Computed values

formula & space group & functional & remark & magnetic moment per atom [μB/atom] \\
\hline
Co$_{4}$CuTa & F$\bar{4}$3m, cubic & DFT-LDA & - & 0.40 \\
GaNi$_{4}$Fe$_{3}$ & P4/mmm, tetragonal & HISS & doubtful: it relaxed to a cell whose proportions differ from the given one's by over 8% & 1.57 \\